Simulation summary

the reaction RhCp(CO)2* → Rh(cyclo[CCHCHCHCH])(CO)2* + H* on Rh(111) precovered with 3.8 NH per nm², 1.57 nm² cell; harmonic transition-state theory on optB88-vdW//rev-vdW-DF2 (remark: the same calculation in rev-vdW-DF2 missed its lab check on clean surfaces' barriers; may be too fast, as any rise to the separated fragments isn't counted); log10 k<sub>fwd</sub> (s⁻¹) at 200 °C 5.8; log10 k<sub>fwd</sub> (s⁻¹) at 300 °C 7.1; log10 k<sub>fwd</sub> (s⁻¹) at 400 °C 7.9; log10 γ (reaction probability per gas-phase collision with the surface, no blocking by the layer, 300 °C) 0.0
clean Ru(0001), dicarbonyl(cyclopentadienyl)cobalt adsorbed on a full inhibitor layer of butanethiol (bound by BuSH → C4H9S* + ½ H2; 5.7 per nm²), less one molecule per cell,, surface cell area 1.57 nm²; optB88-vdW//r2SCAN+rVV10 (remark: not checked against measurements; it binds more strongly between the inhibitors); E<sub>ads</sub> of the molecule (negative = bound) -0.75 eV
Si2H6 adsorbed on amorphous Al2O3 with 7.2 F per nm², coverage 0.90 per nm², intact; r2SCAN+rVV10 (remark: one small patch, and a learned potential made the glass; the surface is metastable, as it has a lower form); adsorption-induced deformation energy of the surface 0.11 eV; energy cost of distorting the adsorbate from its free geometry to its adsorbed geometry 0.06 eV; interaction energy (E<sub>int</sub>) of the distorted fragments, adsorbate and surface -0.76 eV; nonlocal vdW term of the adsorption energy -0.25 eV
loss of Cl⁺ from gas-phase SiCl<sub>2</sub>I<sub>2</sub>⁺ leaving neutral SiClI<sub>2</sub>; ωB97M-V//ωB97X-D3(BJ) (remark: not checked against measurements); E<sub>diss</sub> at 0 K 8.01 eV